Computed values

| Crystal | Case | Functional | Remark | Result |
|---|---|---|---|---|
| amorphous InGaZnO_x (In/Ga/Zn molar ratio 1/1/2) | O atom (bonded to 1 Ga and 2 Zn; 3.14 Å from the defect) at interstitial H (charge +1; as a hydroxyl; nearest metals Zn at 2.5 Å, Zn at 2.6 Å, Zn at 2.6 Å, Zn at 2.9 Å and Zn at 3.0 Å) | HSE06 on r2SCAN geometries | such values missed their lab check; a learned potential made the glass; includes a lasting rearrangement of the glass | ¹⁷O quadrupole coupling C_Q (eQV_zz/h) 4.83 MHz |
| amorphous InGaZnO$_{4}$ | O atom (bonded to 1 In and 2 Ga; 3.03 Å from the defect) at interstitial H (charge -1; as a hydroxyl; nearest metals Ga at 2.2 Å, Zn at 2.3 Å, Ga at 2.7 Å, Ga at 2.7 Å and In at 3.0 Å) | HSE06 on r2SCAN geometries | such values missed their lab check; a learned potential made the glass; metals trap two of the electrons, and in HSE06 such forms are almost never as stable as charge +1 | ¹⁷O quadrupole coupling C_Q (eQV_zz/h) 5.30 MHz |
| amorphous InGaZnO_x (In/Ga/Zn molar ratio 10/1/1) | O atom (bonded to 4 In; 2.93 Å from the defect) at interstitial H (charge +1; as a hydroxyl; nearest metals In at 2.5 Å, In at 2.6 Å, In at 2.6 Å, In at 2.9 Å and In at 3.1 Å) | DFT-r2SCAN | such values missed their lab check; a learned potential made the glass | ¹⁷O quadrupole coupling C_Q (eQV_zz/h) 2.09 MHz; asymmetry parameter η of the electric field gradient tensor 0.88 |
| amorphous InGaZnO_x (In/Ga/Zn molar ratio 5/1/3) | O atom (bonded to 3 In and 1 Ga at 1.85 to 2.40 Å), defect-free, quenched sample 1 | LAK on r2SCAN geometries | such values missed their lab check; a learned potential made the glass | ¹⁷O quadrupole coupling C_Q (eQV_zz/h) 2.44 MHz |
| amorphous In-Zn mixed oxide with a molar In-to-Zn ratio of 1:5 | O atom (bonded to 2 In and 2 Zn; 3.02 Å from the defect) at an O vacancy holding two H (charge 0; as two H on metals; the missing O was bonded to 3 In; nearest metals In at 2.0 Å, In at 2.3 Å, In at 2.8 Å, Zn at 3.5 Å and Zn at 3.6 Å) | DFT-r2SCAN | such values missed their lab check; a learned potential made the glass | ¹⁷O quadrupole coupling C_Q (eQV_zz/h) -2.99 MHz; asymmetry parameter η of the electric field gradient tensor 0.45 |
| amorphous In-Ga mixed oxide with a molar In-to-Ga ratio of 3:1 | O atom (bonded to 3 In and 1 Ga; 2.82 Å from the defect) at an O vacancy (charge 0; the missing O was bonded to 3 In and 1 Ga; nearest metals In at 1.9 Å, In at 2.2 Å, In at 2.5 Å, Ga at 3.1 Å and Ga at 3.5 Å) | HSE06 on r2SCAN geometries | such values missed their lab check; a learned potential made the glass; it may ionize in a larger cell; includes a lasting rearrangement of the glass | ¹⁷O quadrupole coupling C_Q (eQV_zz/h) -2.83 MHz |
| amorphous InGaZnO_x (In/Ga/Zn molar ratio 2/1/1) | O atom (of a hydroxyl; neighbours Ga at 1.93 Å (which has 5 O), In at 2.08 Å (6 O); H at 0.979 Å; 0.98 Å from the defect) at interstitial H (charge -1; as a hydroxyl; nearest metals Ga at 2.4 Å, In at 2.7 Å, In at 2.9 Å, Zn at 2.9 Å and In at 3.1 Å) | DFT-r2SCAN | such values missed their lab check; a learned potential made the glass; the structure isn't a minimum in HSE06; it may ionize in a larger cell; metals trap two of the electrons, and in HSE06 such forms are almost never as stable as charge +1; includes a lasting rearrangement of the glass; the sign means little, as η is near 1 | ¹⁷O quadrupole coupling C_Q (eQV_zz/h) 6.57 MHz; asymmetry parameter η of the electric field gradient tensor 0.92 |
| amorphous In-Zn mixed oxide with a molar In-to-Zn ratio of 1:1 | O atom (bonded to 4 In; 2.59 Å from the defect) at an O vacancy (charge +2; the missing O was bonded to 4 In; nearest metals In at 2.3 Å, In at 2.3 Å, In at 2.3 Å, In at 2.5 Å and In at 3.3 Å) | DFT-r2SCAN | such values missed their lab check; a learned potential made the glass; the structure isn't a minimum in HSE06; includes a lasting rearrangement of the glass | ¹⁷O quadrupole coupling C_Q (eQV_zz/h) 4.14 MHz; asymmetry parameter η of the electric field gradient tensor 0.49 |
| amorphous In-Ga-Zn oxide (In:Ga:Zn = 3:1:2) | O atom (bonded to 1 Ga and 3 Zn at 1.86 to 2.02 Å), defect-free, quenched sample 5 | DFT-r2SCAN | such values missed their lab check; a learned potential made the glass | ¹⁷O quadrupole coupling C_Q (eQV_zz/h) -2.29 MHz; asymmetry parameter η of the electric field gradient tensor 0.77 |
| amorphous InGaZnO_x (In/Ga/Zn molar ratio 2/2/1) | O atom (bonded to 3 In and 1 Ga; 2.67 Å from the defect) at interstitial H (charge -1; as H on metal; nearest metals In at 1.8 Å, In at 2.1 Å, Ga at 3.3 Å, Zn at 3.4 Å and In at 3.6 Å) | LAK on r2SCAN geometries | such values missed their lab check; a learned potential made the glass; usually not the lowest form at this charge; the sign means little, as η is near 1 | ¹⁷O quadrupole coupling C_Q (eQV_zz/h) -1.93 MHz |
| amorphous Ga-Zn mixed oxide with a molar Ga-to-Zn ratio of 1:1 | O atom (bonded to 1 Ga and 3 Zn; 3.28 Å from the defect) at an O vacancy (charge 0; the missing O was bonded to 1 Ga and 2 Zn; nearest metals Ga at 1.4 Å, Zn at 1.6 Å, Zn at 2.2 Å, Ga at 3.1 Å and Ga at 3.5 Å) | DFT-r2SCAN | such values missed their lab check; a learned potential made the glass | ¹⁷O quadrupole coupling C_Q (eQV_zz/h) -3.28 MHz; asymmetry parameter η of the electric field gradient tensor 0.63 |